monoclinic AuBaSe3 [P21/m, #11], 197Au Mössbauer parameters
functional: r²SCAN+rVV10
electric quadrupole splitting at the gold nucleus: -3.30 mm/s
electric field gradient Vzz at Au: -28.1 ×10²¹ V/m²
electric field gradient asymmetry η at the gold nucleus: 0.81

orthorhombic AgAuLaY [Amm2, #38], 197Au Mössbauer parameters
functional: DFT-r2SCAN
electric quadrupole splitting at the gold nucleus: -2.01 mm/s
electric field gradient Vzz at Au: -18.5 ×10²¹ V/m²
electric field gradient asymmetry η at the gold nucleus: 0.39

triclinic AgAuI6 [P-1, #2], 197Au Mössbauer parameters
functional: r²SCAN+rVV10
electric quadrupole splitting at the gold nucleus: 0.89 mm/s
electric field gradient Vzz at Au: 8.14 ×10²¹ V/m²
electric field gradient asymmetry η at the gold nucleus: 0.42

monoclinic AuBaBiPtSb [P21/m, #11], 197Au Mössbauer parameters
functional: r²SCAN+rVV10
electric quadrupole splitting at the gold nucleus: -0.71 mm/s
electric field gradient Vzz at Au: -6.71 ×10²¹ V/m²
electric field gradient asymmetry η at the gold nucleus: 0.01

SrRhIrB2 [I-4m2], 193Ir Mössbauer spectrum
functional: DFT-r2SCAN
electric quadrupole splitting at the iridium nucleus: 4.98 mm/s
electric field gradient Vzz at Ir: 32.3 ×10²¹ V/m²
electric field gradient asymmetry η at the iridium nucleus: 0.00

Y2AuZn4Al3 [P-4m2], 197Au Mössbauer spectrum
functional: DFT-r2SCAN
electric quadrupole splitting at the gold nucleus: -0.77 mm/s
electric field gradient Vzz at Au: -7.24 ×10²¹ V/m²
electric field gradient asymmetry η at the gold nucleus: 0.00

tetragonal Ge2IrPtSr [P4/nmm, #129], 193Ir Mössbauer parameters
functional: DFT-r2SCAN
electric quadrupole splitting at the iridium nucleus: 1.26 mm/s
electric field gradient Vzz at Ir: 8.17 ×10²¹ V/m²
electric field gradient asymmetry η at the iridium nucleus: 0.00

rhombohedral Br12IrY7 [R-3, #148], 193Ir Mössbauer parameters
functional: r²SCAN+rVV10
electric quadrupole splitting at the iridium nucleus: -0.19 mm/s
electric field gradient Vzz at Ir: -1.21 ×10²¹ V/m²
electric field gradient asymmetry η at the iridium nucleus: 0.00

orthorhombic AuFr5H4 [Immm, #71], 197Au Mössbauer parameters
functional: r²SCAN+rVV10
electric quadrupole splitting at the gold nucleus: 0.24 mm/s
electric field gradient Vzz at Au: 2.24 ×10²¹ V/m²
electric field gradient asymmetry η at the gold nucleus: 0.20

monoclinic In5Ir2La4 [P2/m, #10], 193Ir Mössbauer parameters
functional: DFT-r2SCAN
electric quadrupole splitting at the iridium nucleus: 6.03 mm/s
electric field gradient Vzz at Ir: 36.3 ×10²¹ V/m²
electric field gradient asymmetry η at the iridium nucleus: 0.70

trigonal IIrNaO6 [P312, #149], 193Ir Mössbauer parameters
functional: DFT-r2SCAN
electric quadrupole splitting at the iridium nucleus: -4.08 mm/s
electric field gradient Vzz at Ir: -26.0 ×10²¹ V/m²
electric field gradient asymmetry η at the iridium nucleus: 0.31

monoclinic C2CaFeIr [Cm, #8], 193Ir Mössbauer parameters
functional: DFT-r2SCAN
electric quadrupole splitting at the iridium nucleus: 3.53 mm/s
electric field gradient Vzz at Ir: 22.1 ×10²¹ V/m²
electric field gradient asymmetry η at the iridium nucleus: 0.46